ScRhAuZn intermetallic (I-4m2, tetragonal) was studied in r2SCAN, where its interband ε2 (0.5 eV) equals 8.4, its interband ε2 (0.75 eV) equals 15, its interband ε2 (1 eV) equals 27, its interband ε2 (1.25 eV) equals 33, its interband ε2 (1.5 eV) equals 28 and its interband ε2 (2 eV) equals 18.
Mn₆NiPdN₂ (manganese nickel palladium nitride) (P4/mmm, tetragonal) was studied in r2SCAN, where its interband ε2 (3 eV) equals 14 and its interband ε2 (5 eV) equals 7.9.
Within r2SCAN, Mg₂InGa₆ intermetallic (Immm, orthorhombic) is found to have an interband ε2 (0.5 eV) of 69, an interband ε2 (0.75 eV) of 50, an interband ε2 (1 eV) of 52, an interband ε2 (1.25 eV) of 43, an interband ε2 (1.5 eV) of 44 and an interband ε2 (2 eV) of 37.
Within r2SCAN, MoCr intermetallic (Pm-3m, cubic) is found to have an interband ε2 (3 eV) of 32 and an interband ε2 (5 eV) of 14.
Cu₃MgCo₄O₁₂ (copper magnesium cobalt oxide) (Im-3, cubic) was studied in r2SCAN+U, where its interband ε2 (0.5 eV) equals 1.9, its interband ε2 (0.75 eV) equals 0.87, its interband ε2 (1 eV) equals 0.77, its interband ε2 (1.25 eV) equals 2.8, its interband ε2 (1.5 eV) equals 4.0 and its interband ε2 (2 eV) equals 5.0.
TiVGa₂ intermetallic (P4/mmm, tetragonal) was studied in r2SCAN, where its interband ε2 (3 eV) equals 15 and its interband ε2 (5 eV) equals 11.
Pd₅PtAg₄ intermetallic (P4/mmm, tetragonal) was studied in r2SCAN, where its interband ε2 (3 eV) equals 10 and its interband ε2 (5 eV) equals 4.5.
Hf₃AlO (hafnium aluminum oxide) (Cmcm, orthorhombic) was studied in r2SCAN, where its interband ε2 (3 eV) equals 13 and its interband ε2 (5 eV) equals 7.1.
HfMoCr₄ intermetallic (F-43m, cubic) was studied in r2SCAN, where its interband ε2 (0.5 eV) equals 53, its interband ε2 (0.75 eV) equals 34, its interband ε2 (1 eV) equals 29, its interband ε2 (1.25 eV) equals 35, its interband ε2 (1.5 eV) equals 38 and its interband ε2 (2 eV) equals 48.
Within r2SCAN, Au₂RhIn intermetallic (P4/mmm, tetragonal) is found to have an interband ε2 (0.5 eV) of 24, an interband ε2 (0.75 eV) of 21, an interband ε2 (1 eV) of 29, an interband ε2 (1.25 eV) of 27, an interband ε2 (1.5 eV) of 22 and an interband ε2 (2 eV) of 16.
Sc₆Rh₅Pt intermetallic (Cmmm, orthorhombic) was studied in r2SCAN, where its interband ε2 (3 eV) equals 6.0 and its interband ε2 (5 eV) equals 13.
PdGa2 (Cmce) was studied in r2SCAN, where its interband ε2 (3 eV) equals 12 and its interband ε2 (5 eV) equals 5.4.
MgZn₂Cr₃O₈ (magnesium zinc chromium oxide) (R-3m, rhombohedral) was studied in r2SCAN+U, where its interband ε2 (3 eV) equals 0.34 and its interband ε2 (5 eV) equals 2.6.
MgRhIrSi (magnesium rhodium iridium silicide) (F-43m, cubic) was studied in r2SCAN, where its interband ε2 (3 eV) equals 10 and its interband ε2 (5 eV) equals 6.4.
SrCa₃Ni intermetallic (Pmn2₁, orthorhombic) was studied in r2SCAN+rVV10, where its interband ε2 (3 eV) equals 3.1 and its interband ε2 (5 eV) equals 1.6.
Ca₃Cu₄Al₄ intermetallic (I-43m, cubic) was studied in r2SCAN, where its interband ε2 (3 eV) equals 8.0 and its interband ε2 (5 eV) equals 4.5.